DFT results

rev-vdW-DF2//r2SCAN+rVV10 gives the reaction CCTBA → Co2(CO)6* + C6H10* (CCTBA = dicobalt hexacarbonyl tert-butylacetylene) at a full inhibitor layer of butanethiol (bound by BuSH → C4H9S* + ½ H2; 5.6 per nm²) on bare TiN(100) slab (1.78 nm² supercell) (remark: not checked against measurements; a structure isn't fully relaxed; a surface atom is drawn up, over an unknown barrier; from a constrained structure, not a true saddle; its electronic state is in doubt; the reference layer relaxed to a lower form) an apparent barrier (transition state vs. separated reactants) of 6.46 eV and a ΔE‡ (from the adsorbed state) of 6.97 eV.
transition-state theory on rev-vdW-DF2//r2SCAN+rVV10 predicts that the reaction Ru(EtCp)2 → C14H17Ru* + H* (by C-H scission; Ru(EtCp)2 = bis(ethylcyclopentadienyl)ruthenium) at a full inhibitor layer of ethanol (bound by EtOH + OH* → C2H5O* + H2O; 3.4 per nm²), less one molecule per cell, on amorphous MoO3 with 4.1 OH per nm² (a model of molybdenum's native oxide) (1.46 nm² cell, gas at 10 Pa) (remark: not checked against measurements; from a constrained structure, not a true saddle; its electronic state is in doubt; one patch of a glass that a learned potential made; the adsorbed precursor is ionized, so this holds only at about one per cell; the product can fall back, so it assumes a further step that takes 1 s; with estimated vibrations) has a base-10 logarithm of the per-site net rate in s⁻¹ at 150 °C, assuming no competing reactions of -7.3, a base-10 logarithm of the per-site net rate in s⁻¹ at 250 °C, assuming no competing reactions of -6.8 and a base-10 logarithm of the per-site net rate in s⁻¹ at 350 °C, assuming no competing reactions of -7.9.
transition-state theory on r2SCAN+rVV10 predicts that the reaction O-[C3H9Si]* + MoO2(acac)2 → O-MoO(acac)2(O[C3H9Si])* (MoO2(acac)2 = bis(acetylacetonato)dioxomolybdenum) at a full inhibitor layer of (dimethylamino)trimethylsilane (bound by SiMe3(NMe2) + H* → SiC3H9* + C2H7N; 2.7 per nm²), less one molecule per cell, on amorphous Al2O3 surface bearing 7.2 OH groups per nm² (1.11 nm² slab cell, gas phase at 10 Pa) (remark: not checked against measurements; an unconfirmed saddle; crowded by its periodic images; one patch of a glass that a learned potential made; the slab has a lower form; with estimated vibrations) has a log10 of the prefactor of the reaction from the adsorbed state in s⁻¹ at 250 °C of 13.1 and a log10 k_fwd (k_fwd in s⁻¹, adsorbed reactant) at 250 °C of -11.8.
transition-state theory on rev-vdW-DF2//r2SCAN+rVV10 predicts that the reaction Ge-H* + B2H6 → Ge-B2H5* + H2 on H/Si0.5Ge0.5(100)-(2×1) (two H per dimer, one on each atom) (1.22 nm² slab cell, gas phase at 10 Pa) (remark: this method missed its lab check on sticking probabilities; one random arrangement of the alloy; other bonds change too) has an Arrhenius Ea of the reaction from the adsorbed state at 250 °C of 1.19 eV, a log10 k_fwd (k_fwd in s⁻¹, adsorbed reactant) at 250 °C of 0.6, a log10(k_rev/s⁻¹) at 250 °C of -1.2 and a log10 of the reaction probability at 250 °C of -12.8.
transition-state theory on rev-vdW-DF2//r2SCAN+rVV10 predicts that HfCl4 adsorbed on a full inhibitor layer of CF3C2H4SH (bound by CF3C2H4SH → C3H4SF3* + ½ H2; 6.1 per nm²) on clean (111) facet of Cu (1.48 nm² slab cell, gas phase at 10 Pa) (remark: not checked against measurements; with estimated vibrations) has a log10 of the equilibrium site occupancy (fraction of sites) by the intact molecule at 250 °C, neglecting reactions of -10.6.
r2SCAN+rVV10 gives dicarbonyl(cyclopentadienyl)cobalt adsorbed on a full inhibitor layer of acetic acid (bound by AcOH + OH* → C2H3O2* + H2O; 3.4 per nm²) on amorphous SiO2 surface bearing 4.1 OH groups per nm² (1.45 nm² supercell) (remark: one patch of a glass that a learned potential made; the slab has a lower form) a minimum O(molecule)–C(inhibitor) distance of 2.85 Å, a Δz of the precursor's Co from the undisturbed layer's top heavy atom, positive above it of -0.3 Å and a Q_Bader(adsorbate) of 0.01 e.
transition-state theory on rev-vdW-DF2//r2SCAN+rVV10 predicts that the reaction MoF6 → MoF5* + F* (opening one of the surface's Si-N bonds) on β-Si3N4(0001) surface terminated with 6.0 Si-H and 6.0 NH groups per nm² (1.50 nm² slab cell, gas phase at 10 Pa) (remark: this method missed its lab check on sticking probabilities; includes a rearrangement of the surface; the adsorbed molecule has a nearly broken bond; the path was followed in a higher electronic state; with estimated vibrations) has a log10 k_fwd (k_fwd in s⁻¹, adsorbed reactant) at 250 °C of -14.1.
transition-state theory on rev-vdW-DF2//r2SCAN+rVV10 gives MoO2Cl2 adsorbed on a full inhibitor layer of aniline (bound by aniline → C6H6N* + ½ H2; 3.3 per nm²) on bare Ru(10-10) (0.92 nm² cell) (remark: not checked against measurements; its electronic state is in doubt; r2SCAN+rVV10's magnetism here may be an artefact; the inhibitors move aside, over an unknown barrier; with estimated vibrations) an Arrhenius activation energy of molecular desorption at 400 °C of 0.87 eV, a log10 of the molecular desorption rate constant in s⁻¹ at 250 °C of 8.9, a log10 of the molecular desorption rate constant in s⁻¹ at 400 °C of 10.8 and a log10 of the molecular desorption rate constant in s⁻¹ at 550 °C of 12.0.
transition-state theory on rev-vdW-DF2//r2SCAN+rVV10 gives the reaction Mo(PhEt)* + H2 → MoH(PhEt·H)* on AlN(0001), with NH2 on three in four of the top Al atoms and NH3 on the rest, carrying the product of Mo(PhEt)2 → Mo(PhEt)* + PhEt (1.00 nm² slab cell, gas phase at 10 Pa) (remark: not checked against measurements; a higher saddle may lie on the way; a lower path may exist; its electronic state is in doubt; the adsorbed and transition states count from slightly different forms of the surface; the polar slab has an unscreened field; the precursor's own reaction is doubtful; the reference surface relaxed to a lower form; with estimated vibrations) a log10 k_fwd (k_fwd in s⁻¹, adsorbed reactant) at 250 °C of 2.7.
transition-state theory on rev-vdW-DF2//r2SCAN+rVV10 gives bis(ethylcyclopentadienyl)ruthenium adsorbed on aminated (001) surface of monoclinic HfO2 with bridging NH2 and OH densities of 3.8 and 3.8 nm⁻², respectively (1.06 nm² supercell) (remark: not checked against measurements; crowded by its periodic images; the slab has a lower form) an Arrhenius activation energy of molecular desorption at 250 °C of 0.71 eV, a log10 of the molecular desorption rate constant in s⁻¹ at 150 °C of 9.4, a log10 of the molecular desorption rate constant in s⁻¹ at 250 °C of 11.1, a log10 of the molecular desorption rate constant in s⁻¹ at 350 °C of 12.1 and a log10 of the molecular desorption rate constant in s⁻¹ at 450 °C of 12.9.
transition-state theory on ωB97M-V//r2SCAN+rVV10 predicts that the reaction O-[C3H9Si]* + HfCl4 → O-HfCl3* + [C3H9Si]Cl at a full inhibitor layer of (dimethylamino)trimethylsilane (bound by SiMe3(NMe2) + H* → SiC3H9* + C2H7N; 3.4 per nm²) on Si(100)-2×1 fully covered by H–Si–Si–OH dimers with the same orientation along the row (1.18 nm² slab cell, gas phase at 10 Pa) (remark: not checked against measurements; from a constrained structure, not a true saddle; the final products' energy is unknown; with estimated vibrations) has a base-10 logarithm of the per-site net rate in s⁻¹ at 150 °C, assuming no competing reactions of -33.9, a base-10 logarithm of the per-site net rate in s⁻¹ at 250 °C, assuming no competing reactions of -27.6 and a base-10 logarithm of the per-site net rate in s⁻¹ at 350 °C, assuming no competing reactions of -23.4.
transition-state theory on optB88-vdW//r2SCAN+rVV10 (no better than guessing on published processes) predicts that the initial uptake of MoO2Cl2 with no inhibitor on Si0.5Ge0.5(100), with OH on each dimer's Si and H on its Ge, on alternate sides of the row versus amorphous HfO2 with 6.7 OH per nm² (10 Pa precursor partial pressure) (remark: r2SCAN+rVV10 missed its lab check on sticking probabilities; first steps on ideal surfaces, not a film's selectivity; one patch of a glass that a learned potential made; this approach missed its lab check on selectivity; uptake on hydroxylated SiGe may be too low) has an uptake rate ratio, hydroxylated SiGe versus HfO2 (log10), at 250 °C of -1.8, an uptake rate ratio, hydroxylated SiGe versus HfO2 (log10), at 400 °C of -2.5 and an uptake rate ratio, hydroxylated SiGe versus HfO2 (log10), at 550 °C of -2.8.